trigonal Ga8Sb7P (P3m1) by PET-OMat-S (machine-learned potential) → formation energy -0.15 eV per atom
triclinic Pb3TeSeBr2 (P-1) by PET-MAD-S 1.6 (machine-learned potential) → formation energy -0.83 eV per atom
tetragonal SrIr2SnSb (P4/nmm) by vdW-DF-cx (remark: doubtful: it includes the strain energy of another functional's geometry) → formation energy -0.43 eV per atom
tetragonal Pd2OCl2 (I41/amd) by HSE06 hybrid DFT → formation energy -0.65 eV per atom